Relaxed structures from a DFT study of AlI3 adsorbed on Al/Ni-terminated NiAl(110) precovered with 2.4 acac per nm²

They can include metastable forms and reference structures, such as a clean host or a free molecule. Learned potentials proposed many of the starting structures, and made any amorphous part.

A slab (Al57C20H28I3Ni56O8), relaxed in rev-vdW-DF2 with the first 56 atoms held:
172
Lattice="14.112 0 0 -4.704 11.6418 0 0 0 25" pbc="T T F"
Ni 0 0 6
Ni 7.056 0 6
Al 4.704 0.832 6
Al 11.76 0.832 6
Ni 2.352 1.663 6
Ni 9.408 1.663 6
Al 0 2.495 6
Al 7.056 2.495 6
Ni 4.704 3.326 6
Ni 11.76 3.326 6
Al 2.352 4.158 6
Al 9.408 4.158 6
Ni 0 4.989 6
Ni 7.056 4.989 6
Al -2.352 5.821 6
Al 4.704 5.821 6
Ni 2.352 6.652 6
Ni 9.408 6.652 6
Al 0 7.484 6
Al 7.056 7.484 6
Ni -2.352 8.316 6
Ni 4.704 8.316 6
Al 2.352 9.147 6
Al 9.408 9.147 6
Ni 0 9.979 6
Ni 7.056 9.979 6
Al -2.352 10.81 6
Al 4.704 10.81 6
Ni 3.528 0 8.037
Ni 10.584 0 8.037
Al 1.176 0.832 8.037
Al 8.232 0.832 8.037
Ni 5.88 1.663 8.037
Ni 12.936 1.663 8.037
Al 3.528 2.495 8.037
Al 10.584 2.495 8.037
Ni 1.176 3.326 8.037
Ni 8.232 3.326 8.037
Al -1.176 4.158 8.037
Al 5.88 4.158 8.037
Ni 3.528 4.989 8.037
Ni 10.584 4.989 8.037
Al 1.176 5.821 8.037
Al 8.232 5.821 8.037
Ni -1.176 6.652 8.037
Ni 5.88 6.652 8.037
Al 3.528 7.484 8.037
Al 10.584 7.484 8.037
Ni 1.176 8.316 8.037
Ni 8.232 8.316 8.037
Al -1.176 9.147 8.037
Al 5.88 9.147 8.037
Ni -3.528 9.979 8.037
Ni 3.528 9.979 8.037
Al 1.176 10.81 8.037
Al 8.232 10.81 8.037
Ni 0.03 0.025 10.041
Al 4.685 0.816 10.043
Al -0.003 2.503 10.022
Al 7.078 2.501 10.04
Ni 4.678 3.31 10.02
Al 2.341 4.153 10.034
Ni 0.026 5.012 9.997
Al -2.331 5.821 10.04
Al -0.004 7.482 10.007
Ni -2.326 8.332 10.005
Al -2.353 10.81 10.001
Al 4.705 10.821 10.008
Ni 2.33 11.635 10.01
Al 11.762 0.828 10.054
Ni 2.345 1.668 10.125
Ni 11.72 3.324 10.131
Al 9.399 4.161 10.114
Ni 7.015 4.989 10.091
Al 4.683 5.823 10.052
Ni 2.34 6.643 10.131
Ni 9.444 6.667 10.085
Al 7.072 7.495 10.078
Ni 4.695 8.275 10.093
Al 2.348 9.138 10.068
Al 9.407 9.152 10.065
Ni -0.015 9.964 10.101
Ni 7.071 9.953 10.051
Ni 9.461 1.714 10.227
Ni 5.84 1.667 11.891
Ni 12.965 1.7 11.931
Ni 1.187 3.309 11.927
Ni 3.439 4.975 11.933
Ni -1.094 6.69 11.931
Ni 1.08 8.259 11.91
Ni -3.442 10.031 11.912
Ni 3.549 10.012 11.915
Ni -1.246 11.577 11.9
Ni 5.875 11.558 11.935
Ni 10.609 5.163 11.998
Al 8.222 5.835 12.049
Ni 5.849 6.657 12.036
Al 8.173 0.793 12.121
Ni 8.136 3.304 12.057
Al -1.077 4.182 12.065
Al 5.769 4.164 12.112
Al 10.682 7.563 12.095
Ni 8.299 8.356 12.088
Al 5.852 9.142 12.134
Al 8.246 10.867 12.098
Al 3.537 2.49 12.35
Al 3.512 7.514 12.346
Al 1.19 10.815 12.263
Al 1.155 0.824 12.53
Al 10.623 2.391 12.536
Al 1.15 5.794 12.607
Al -1.181 9.129 12.656
O 10.957 3.982 13.623
O 0.76 10.627 14.041
O 3.203 2.142 14.123
O 3.148 7.479 14.139
O 10.272 1.519 14.19
Al 6.364 6.687 14.275
O 0.915 0.567 14.352
O 1.035 5.629 14.467
O -1.419 8.976 14.505
I 7.739 4.085 14.611
H 5.74 1.543 14.703
H 3.238 10.036 14.701
H -1.992 6.034 14.824
I 8.385 8.515 14.784
C 11.106 4.155 14.917
H 3.471 4.631 15.052
H 10.382 6.139 15.099
C 0.436 11.211 15.146
C 2.634 8.058 15.172
C 2.849 2.624 15.266
C 10.608 1.801 15.403
C 11.282 5.558 15.368
H 6.977 0.6 15.528
C 5.894 0.803 15.513
C 0.946 1.04 15.545
C 1.024 6.208 15.612
C 3.228 9.366 15.582
C -1.36 9.564 15.647
C 11.081 3.066 15.79
H 4.692 3.586 15.775
C 3.612 3.799 15.768
C 1.629 7.44 15.919
H 4.279 9.208 15.874
H 13.068 0.468 16.033
C 1.801 2.057 15.999
C -0.568 10.683 15.96
H 6.064 11.403 16.028
H -0.269 4.636 16.316
H -3.236 8.792 16.344
C 10.364 0.714 16.406
H 2.682 9.827 16.416
C -0.046 0.429 16.492
H 9.276 0.573 16.52
H 5.578 1.227 16.475
H 11.435 5.62 16.452
H 9.597 11.003 16.63
C 0.334 5.456 16.723
C -2.216 8.957 16.723
H 11.27 3.251 16.847
H 3.3 4.124 16.768
I 5.594 6.63 16.768
H 1.381 7.888 16.883
H -0.723 11.148 16.934
H 1.638 2.429 17.01
H -1.811 7.965 16.98
H -0.29 6.127 17.332
H 10.794 0.944 17.389
H 1.095 5.03 17.397
H -0.06 0.926 17.469
H -2.243 9.571 17.632

A slab (Al57C20H28I3Ni56O8), relaxed in rev-vdW-DF2 with the first 56 atoms held:
172
Lattice="14.112 0 0 -4.704 11.6418 0 0 0 25" pbc="T T F"
Ni 0 0 6
Ni 7.056 0 6
Al 4.704 0.832 6
Al 11.76 0.832 6
Ni 2.352 1.663 6
Ni 9.408 1.663 6
Al 0 2.495 6
Al 7.056 2.495 6
Ni 4.704 3.326 6
Ni 11.76 3.326 6
Al 2.352 4.158 6
Al 9.408 4.158 6
Ni 0 4.989 6
Ni 7.056 4.989 6
Al -2.352 5.821 6
Al 4.704 5.821 6
Ni 2.352 6.652 6
Ni 9.408 6.652 6
Al 0 7.484 6
Al 7.056 7.484 6
Ni -2.352 8.316 6
Ni 4.704 8.316 6
Al 2.352 9.147 6
Al 9.408 9.147 6
Ni 0 9.979 6
Ni 7.056 9.979 6
Al -2.352 10.81 6
Al 4.704 10.81 6
Ni 3.528 0 8.037
Ni 10.584 0 8.037
Al 1.176 0.832 8.037
Al 8.232 0.832 8.037
Ni 5.88 1.663 8.037
Ni 12.936 1.663 8.037
Al 3.528 2.495 8.037
Al 10.584 2.495 8.037
Ni 1.176 3.326 8.037
Ni 8.232 3.326 8.037
Al -1.176 4.158 8.037
Al 5.88 4.158 8.037
Ni 3.528 4.989 8.037
Ni 10.584 4.989 8.037
Al 1.176 5.821 8.037
Al 8.232 5.821 8.037
Ni -1.176 6.652 8.037
Ni 5.88 6.652 8.037
Al 3.528 7.484 8.037
Al 10.584 7.484 8.037
Ni 1.176 8.316 8.037
Ni 8.232 8.316 8.037
Al -1.176 9.147 8.037
Al 5.88 9.147 8.037
Ni -3.528 9.979 8.037
Ni 3.528 9.979 8.037
Al 1.176 10.81 8.037
Al 8.232 10.81 8.037
Ni 0.024 0.004 10.012
Ni 7.033 0.002 10.026
Al 0.006 2.504 10.008
Ni 4.692 3.318 10
Al 2.338 4.149 10.041
Al -2.337 5.831 10.04
Al 4.689 5.821 10.045
Ni 9.418 6.688 10.035
Al -0.008 7.483 10.002
Ni -2.34 8.329 10.008
Al -2.358 10.804 10.002
Al 4.707 10.807 9.998
Al 4.686 0.82 10.056
Al 11.769 0.838 10.073
Ni 2.335 1.658 10.129
Ni 9.441 1.676 10.141
Al 7.081 2.51 10.06
Al 9.389 4.149 10.058
Ni -0.002 5.011 10.072
Ni 7.025 4.998 10.093
Ni 2.333 6.637 10.137
Al 7.066 7.505 10.082
Ni 4.694 8.271 10.099
Al 2.347 9.139 10.075
Al 9.412 9.152 10.081
Ni -0.01 9.964 10.088
Ni 7.079 9.964 10.053
Ni 11.772 3.343 10.159
Ni 5.863 1.673 11.915
Ni 13.091 1.687 11.921
Ni 1.121 3.328 11.918
Ni 3.463 4.976 11.924
Ni 10.585 5.019 11.905
Ni -1.112 6.711 11.928
Ni 1.061 8.264 11.908
Ni -3.439 10.036 11.935
Ni 3.562 10.024 11.911
Ni -1.253 11.54 11.898
Ni 5.846 11.554 11.927
Al 8.255 5.845 12.042
Ni 5.863 6.636 12.033
Al 8.2 0.812 12.127
Ni 8.224 3.344 12.073
Al 5.795 4.147 12.114
Al 10.671 7.499 12.117
Ni 8.304 8.355 12.1
Al 5.867 9.138 12.134
Al 8.257 10.87 12.093
Al 3.548 2.493 12.224
Al 10.636 2.447 12.294
Al -1.16 4.21 12.348
Al 3.518 7.517 12.316
Al 1.188 10.812 12.266
Al 1.169 5.815 12.555
Al 1.218 0.811 12.746
Al -1.2 9.123 12.689
O 2.715 1.995 13.87
O 10.717 1.919 14.051
O -1.649 4.113 14.115
O 3.223 7.598 14.107
O 0.831 10.608 14.062
Al 6.357 6.585 14.279
O 1.185 5.646 14.425
O 0.635 0.412 14.494
O -1.419 9.023 14.544
H 5.871 1.524 14.632
I 7.967 4.166 14.628
I 8.303 8.463 14.815
H 3.343 10.106 14.78
H 3.363 4.407 14.878
C 2.664 2.424 15.111
C 0.49 11.232 15.14
H 4.639 3.252 15.238
C 11.845 4.342 15.214
H 10.818 6.176 15.213
C 2.705 8.121 15.166
C 10.774 2.11 15.325
H -1.542 6.373 15.345
H 7.04 0.586 15.549
C 5.966 0.818 15.485
C 3.599 3.512 15.486
C 1.201 6.186 15.59
C 3.303 9.407 15.635
C 0.789 0.909 15.672
C 11.729 5.755 15.685
C -1.379 9.665 15.657
H 10.717 0.044 15.852
H 9.151 0.859 15.919
C 11.227 3.292 15.92
C 1.726 7.454 15.903
H 4.344 9.223 15.948
C -0.551 10.766 15.944
C 1.743 1.888 16.003
C 10.222 0.984 16.149
H -3.28 8.913 16.309
H 5.631 1.293 16.416
H 0.123 4.478 16.352
H 2.744 9.845 16.473
H 13.003 0.983 16.613
H 3.537 3.768 16.55
H 9.011 11 16.559
C -0.165 0.42 16.719
C 0.681 5.343 16.727
I 5.476 6.411 16.726
C -2.295 9.157 16.734
H 11.592 5.817 16.773
H 1.496 7.853 16.892
H -0.717 11.277 16.892
H 1.761 2.254 17.028
H 10.966 3.46 16.966
H -1.881 8.221 17.145
H 10.345 1.148 17.227
H 1.542 4.979 17.314
H 0.058 5.936 17.411
H -2.404 9.875 17.557
H 0.216 0.582 17.736

A slab (Al57C20H28I3Ni56O8), relaxed in rev-vdW-DF2 with the first 56 atoms held:
172
Lattice="14.112 0 0 -4.704 11.6418 0 0 0 25" pbc="T T F"
Ni 0 0 6
Ni 7.056 0 6
Al 4.704 0.832 6
Al 11.76 0.832 6
Ni 2.352 1.663 6
Ni 9.408 1.663 6
Al 0 2.495 6
Al 7.056 2.495 6
Ni 4.704 3.326 6
Ni 11.76 3.326 6
Al 2.352 4.158 6
Al 9.408 4.158 6
Ni 0 4.989 6
Ni 7.056 4.989 6
Al -2.352 5.821 6
Al 4.704 5.821 6
Ni 2.352 6.652 6
Ni 9.408 6.652 6
Al 0 7.484 6
Al 7.056 7.484 6
Ni -2.352 8.316 6
Ni 4.704 8.316 6
Al 2.352 9.147 6
Al 9.408 9.147 6
Ni 0 9.979 6
Ni 7.056 9.979 6
Al -2.352 10.81 6
Al 4.704 10.81 6
Ni 3.528 0 8.037
Ni 10.584 0 8.037
Al 1.176 0.832 8.037
Al 8.232 0.832 8.037
Ni 5.88 1.663 8.037
Ni 12.936 1.663 8.037
Al 3.528 2.495 8.037
Al 10.584 2.495 8.037
Ni 1.176 3.326 8.037
Ni 8.232 3.326 8.037
Al -1.176 4.158 8.037
Al 5.88 4.158 8.037
Ni 3.528 4.989 8.037
Ni 10.584 4.989 8.037
Al 1.176 5.821 8.037
Al 8.232 5.821 8.037
Ni -1.176 6.652 8.037
Ni 5.88 6.652 8.037
Al 3.528 7.484 8.037
Al 10.584 7.484 8.037
Ni 1.176 8.316 8.037
Ni 8.232 8.316 8.037
Al -1.176 9.147 8.037
Al 5.88 9.147 8.037
Ni -3.528 9.979 8.037
Ni 3.528 9.979 8.037
Al 1.176 10.81 8.037
Al 8.232 10.81 8.037
Al 11.761 0.832 10.05
Ni 2.365 1.673 10.042
Ni 9.428 1.684 10.031
Al -0.002 2.485 10.036
Al 7.069 2.496 10.024
Al 2.353 4.159 10.036
Al 4.703 5.824 10.048
Al 11.757 5.822 10.043
Ni 2.352 6.652 9.989
Ni 9.407 6.655 10.003
Al 7.064 7.483 10.049
Al 2.353 9.141 10.039
Al 9.406 9.139 10.05
Al -2.365 10.803 10.03
Al 4.706 10.817 10.038
Ni 9.388 11.622 10.024
Al 4.709 0.831 10.055
Ni 4.713 3.334 10.14
Ni 11.759 3.328 10.15
Al 9.407 4.162 10.054
Ni -0.024 4.972 10.062
Ni 7.036 4.981 10.051
Al 0.006 7.48 10.053
Ni -2.336 8.324 10.053
Ni 4.729 8.33 10.053
Ni -0.003 9.968 10.149
Ni 7.057 9.978 10.144
Ni 2.341 11.626 10.05
Ni 5.923 1.687 11.904
Ni 12.941 1.657 11.928
Ni 1.178 3.318 11.912
Ni 8.214 3.32 11.936
Ni 3.514 4.981 11.922
Ni 10.59 4.999 11.932
Ni -1.175 6.642 11.935
Ni 5.891 6.649 11.936
Ni 1.205 8.314 11.936
Ni 8.239 8.312 11.949
Ni -3.535 9.964 11.94
Ni 3.531 9.971 11.919
Ni -1.196 11.611 11.894
Ni 5.889 11.636 11.93
Al 1.163 0.814 12.138
Al 8.262 0.831 12.141
Al 3.519 7.46 12.15
Al 1.198 5.829 12.156
Al 8.247 5.821 12.172
Al 10.577 7.468 12.18
Al 3.526 2.457 12.359
Al 10.568 2.471 12.426
Al -1.144 4.151 12.412
Al 5.907 4.171 12.424
Al -1.192 9.103 12.384
Al 5.859 9.111 12.374
Al 1.201 10.822 12.397
Al 8.268 10.823 12.418
O 3.36 2.301 14.189
O 5.57 4.055 14.24
O -0.873 9.375 14.172
O 1.324 11.132 14.215
O 10.623 2.703 14.262
O -1.08 4.228 14.258
O 5.844 9.21 14.259
O 8.036 10.77 14.301
H 5.513 6.626 14.766
H -3.359 9.983 14.92
H 12.78 1.63 14.968
H 8.211 3.523 15
H 3.513 10.331 14.976
C 3.034 2.967 15.242
C 10.316 3.511 15.22
C 4.872 4.654 15.152
H -0.772 6.73 15.174
C -1.268 10.067 15.19
H 0.943 2.726 15.295
C -1.649 4.809 15.259
C 5.505 9.805 15.315
C 7.54 11.273 15.345
C 0.744 11.542 15.291
H 6.19 1.881 15.353
C 5.38 5.959 15.64
C 3.703 4.108 15.696
C 11.177 4.497 15.723
H 3.696 8.716 15.659
C 4.077 9.746 15.733
C -2.622 9.764 15.719
C 12.782 0.934 15.826
C 8.95 3.345 15.805
C -0.478 11.062 15.776
C 1.805 2.487 15.945
C -0.858 5.903 15.906
H -2.716 8.688 15.92
C 6.158 1 16.017
H 1.845 1.391 16.039
H -0.285 0.789 16.133
H 8.814 2.301 16.126
H 0.169 5.558 16.101
H 6.384 5.835 16.072
I 8.663 7.55 16.149
C 6.455 10.617 16.065
H 7.2 0.702 16.207
H 4.724 6.426 16.385
H 8.756 4.024 16.644
H 3.269 4.629 16.55
H 10.81 5.077 16.569
H -2.877 10.326 16.627
H 12.22 1.355 16.668
H 3.898 10.146 16.737
H -0.864 11.526 16.683
H -1.316 6.276 16.83
H 5.977 11.264 16.813
H 1.659 2.947 16.93
H 5.673 1.269 16.963
Al 7.415 9.286 17.512
I 5.531 8.351 18.928
I 8.945 10.736 18.928

A slab (Al57C20H28I3Ni56O8), relaxed in rev-vdW-DF2 with the first 56 atoms held:
172
Lattice="14.112 0 0 -4.704 11.6418 0 0 0 30" pbc="T T F"
Ni 0 0 6
Ni 7.056 0 6
Al 4.704 0.832 6
Al 11.76 0.832 6
Ni 2.352 1.663 6
Ni 9.408 1.663 6
Al 0 2.495 6
Al 7.056 2.495 6
Ni 4.704 3.326 6
Ni 11.76 3.326 6
Al 2.352 4.158 6
Al 9.408 4.158 6
Ni 0 4.989 6
Ni 7.056 4.989 6
Al -2.352 5.821 6
Al 4.704 5.821 6
Ni 2.352 6.652 6
Ni 9.408 6.652 6
Al 0 7.484 6
Al 7.056 7.484 6
Ni -2.352 8.316 6
Ni 4.704 8.316 6
Al 2.352 9.147 6
Al 9.408 9.147 6
Ni 0 9.979 6
Ni 7.056 9.979 6
Al -2.352 10.81 6
Al 4.704 10.81 6
Ni 3.528 0 8.037
Ni 10.584 0 8.037
Al 1.176 0.832 8.037
Al 8.232 0.832 8.037
Ni 5.88 1.663 8.037
Ni 12.936 1.663 8.037
Al 3.528 2.495 8.037
Al 10.584 2.495 8.037
Ni 1.176 3.326 8.037
Ni 8.232 3.326 8.037
Al -1.176 4.158 8.037
Al 5.88 4.158 8.037
Ni 3.528 4.989 8.037
Ni 10.584 4.989 8.037
Al 1.176 5.821 8.037
Al 8.232 5.821 8.037
Ni -1.176 6.652 8.037
Ni 5.88 6.652 8.037
Al 3.528 7.484 8.037
Al 10.584 7.484 8.037
Ni 1.176 8.316 8.037
Ni 8.232 8.316 8.037
Al -1.176 9.147 8.037
Al 5.88 9.147 8.037
Ni -3.528 9.979 8.037
Ni 3.528 9.979 8.037
Al 1.176 10.81 8.037
Al 8.232 10.81 8.037
Ni 2.367 1.679 10.032
Ni 9.423 1.679 10.031
Al 0.008 2.489 10.03
Al 7.064 2.49 10.031
Al 2.356 4.161 10.047
Al 9.411 4.161 10.047
Al -2.353 5.824 10.044
Al 4.704 5.824 10.043
Ni 2.352 6.653 9.992
Ni 9.408 6.654 9.993
Al 0.005 7.481 10.047
Al 7.062 7.481 10.048
Al 2.347 9.139 10.045
Al 9.404 9.14 10.045
Al -2.36 10.811 10.036
Al 4.697 10.811 10.035
Ni 2.337 11.624 10.04
Ni 9.392 11.624 10.039
Al 4.707 0.831 10.057
Al 11.763 0.832 10.056
Ni 4.711 3.329 10.147
Ni 11.766 3.329 10.144
Ni -0.02 4.973 10.06
Ni 7.037 4.973 10.059
Ni -2.33 8.33 10.061
Ni 4.726 8.329 10.06
Ni -0.005 9.975 10.15
Ni 7.052 9.976 10.147
Ni 5.913 1.674 11.92
Ni 12.969 1.674 11.919
Ni 1.174 3.315 11.924
Ni 8.23 3.316 11.927
Ni 3.537 4.993 11.928
Ni 10.593 4.993 11.928
Ni 5.886 6.649 11.933
Ni -1.17 6.651 11.932
Ni 1.178 8.307 11.944
Ni 8.237 8.31 11.945
Ni -3.539 9.966 11.928
Ni 3.52 9.966 11.924
Ni -1.191 11.628 11.913
Ni 5.867 11.63 11.911
Al 1.185 0.82 12.153
Al 8.243 0.819 12.153
Al 1.201 5.825 12.157
Al 8.256 5.826 12.158
Al 3.513 7.464 12.161
Al 10.57 7.464 12.161
Al 3.521 2.459 12.388
Al 10.577 2.461 12.385
Al -1.144 4.162 12.419
Al 5.911 4.161 12.428
Al -1.19 9.12 12.423
Al 5.867 9.119 12.409
Al 1.197 10.82 12.407
Al 8.251 10.819 12.418
O 3.609 2.617 14.228
O 10.689 2.629 14.224
O 5.813 9.213 14.25
O 5.915 4.247 14.287
O -1.122 4.264 14.273
O -1.242 9.207 14.269
O 1.081 10.863 14.253
O 8.13 10.88 14.264
H 8.231 3.322 15.049
H 6.055 1.701 15.128
H 1.148 3.296 15.064
H 3.365 9.931 15.104
H 13.106 1.697 15.178
C 3.255 3.344 15.228
C 10.339 3.355 15.226
H -0.975 6.771 15.208
H 6.044 6.766 15.216
H -3.68 9.927 15.16
C 5.478 9.962 15.242
C -1.723 4.793 15.282
C 5.307 4.783 15.288
C -1.563 9.964 15.26
C 0.486 11.414 15.251
C 7.526 11.414 15.266
C -0.767 11.014 15.741
C 6.27 11.006 15.742
C 1.915 3.038 15.82
C 8.992 3.057 15.808
C 4.048 4.375 15.757
C 11.134 4.381 15.758
C 5.922 0.913 15.891
C 12.957 0.902 15.931
C -1.003 5.935 15.932
C 6.022 5.928 15.939
C -2.891 9.673 15.894
C 4.139 9.671 15.851
H 1.83 1.954 15.992
H 8.897 1.974 15.977
H 4.036 8.591 16.037
H 0.045 5.658 16.123
H 7.072 5.656 16.126
H -2.987 8.595 16.088
H -0.155 0.563 16.243
H 6.929 0.581 16.189
H 3.651 4.905 16.623
H 10.743 4.906 16.629
H 5.883 11.541 16.61
H -1.147 11.56 16.606
H 8.793 3.606 16.738
H 5.394 1.327 16.759
H 12.419 1.31 16.796
H 1.718 3.584 16.752
H -3.054 10.239 16.821
H 3.959 10.231 16.778
H -1.48 6.27 16.861
H 5.545 6.257 16.871
I 3.934 2.61 19.522
I -0.239 2.085 20.185
Al 2.095 1.797 20.974
I 2.574 0.621 23.099
